First-principles data

Task: estimate the hybrid DFT (HSE06) result for Li2SrGeS3Se [Cm].
Answer: average nearest-neighbor distance at the 8-coordinate Sr site 3.192 Å